{"formula": "NbOBr₂", "sg": "#5", "xc": "DD-r²SCANH", "calculated band gap [eV]": 2.35}
{"formula": "Ba₂PtCuSb₂", "sg": "#187", "case": "+1.5% biaxial strain in the (0001) plane", "xc": "DFT (r2SCAN)", "strain normal to the (0001) plane [%]": -1.008}
{"formula": "Ti3RuZn2", "sg": "P4/mmm", "case": "+2% uniaxial strain along [001]", "xc": "WC", "calculated band gap [eV]": 0.00}
{"formula": "Li₂MgCuF₆", "sg": "#123", "xc": "r²SCAN+D3(BJ)", "density of states within about 0.2 eV of the Fermi level [states/eV per atom]": 0.113, "spin polarisation near the Fermi level [%]": -100, "largest spin moment on one atom [μB]": 0.773}
{"formula": "SnClF3", "sg": "Cmcm", "case": "at 4 GPa", "xc": "PBEsol+D3(BJ)", "lowest optical phonon at the zone centre (negative if imaginary) [cm⁻¹]": -34.25}
{"formula": "PdPtSe2O6", "sg": "P-1", "case": "-3% uniaxial strain along [001], other dimensions held", "xc": "r²SCAN+rVV10", "mean distance to the nearest neighbour [Å]": 1.786, "shortest distance from Pd to its first shell of neighbours [Å]": 2.013, "longest distance from Pd to its first shell of neighbours [Å]": 2.014}
{"formula": "C₁₈H₁₄O₂Se₂", "sg": "#2", "case": "+0.75% biaxial strain in the (010) plane", "xc": "HSE06+D3(BJ)", "calculated smallest direct gap [eV]": 1.524}
{"formula": "ZnSe", "sg": "P63mc", "case": "on the lattice of ZnS", "xc": "hybrid DFT (HSE06)", "electron effective mass [electron masses]": 0.15, "experimental value": "unstrained ZnSe (cubic, F-43m): electron mass = 0.16 m_e"}
{"formula": "ordered In₀.₂₅Ga₀.₃₇₅Al₀.₃₇₅As", "sg": "#156", "case": "P3m1 order with 30% unlike pairs", "xc": "DFT-PBEsol", "formation energy [eV per atom]": -0.30}
{"formula": "MnAl3", "sg": "P42/mnm", "case": "+1.6% biaxial strain in the (001) plane", "xc": "DFT (r2SCAN)", "largest spin moment on one atom [μB]": 1.171}
{"formula": "BaAg2SnSe3Te", "sg": "P1", "case": "-1% biaxial strain in the (001) plane", "xc": "SevenNet-0 (machine-learned potential)", "volume [Å³ per atom]": 30.4}
{"formula": "Sr₂HfVO₆", "sg": "#2", "xc": "PBE+U", "formation energy [eV per atom]": -3.36}